Computed values

compound	case	theory	total spin moment per cell [μB]	max. atomic spin moment m_s [μB]
β-NaFeO2-type MgSiN₂	Ge substituting for N (Ge_N) (site 2 of 2), 1 in 16	mBJ	1	0.387
wurtz-stannite Cu₂CdSiS₄	Ta substituting for Cd (Ta_Cd), 1 in 4	GGA-PBEsol	1	0.445